Calculated properties

compound, theory, remark, result
single silicon atom on the (100) face of tungsten, r²SCAN+rVV10, this method missed its lab check on barriers; the slab's magnetism may be an artefact, "minimum activation energy for surface diffusion by hopping 2.130 eV; surface migration energy by the hopping mechanism, second easiest direction 2.231 eV; exchange diffusion barrier with a surface atom 2.442 eV"
a single Cr adatom on Ni(111), r²SCAN+rVV10, this method missed its lab check on barriers, minimum activation energy for surface diffusion by hopping 0.045 eV
single niobium atom on the (110) face of copper, DFT-PBEsol, "the same calculation in r2SCAN+rVV10 missed its lab check on barriers; the adatom is metastable, as it's lower once it enters or rearranges the surface; functionals disagree on its spin", "minimum activation energy for surface diffusion by hopping 0.128 eV; surface migration energy by the hopping mechanism, second easiest direction 2.064 eV; exchange diffusion barrier with a surface atom 0.128 eV"
"atomic Ir on a single HfS2 sheet (1T polytype, isolated adatom)", rev-vdW-DF2, the same calculation in r2SCAN+rVV10 missed its lab check on barriers, minimum activation energy for surface diffusion by hopping 0.466 eV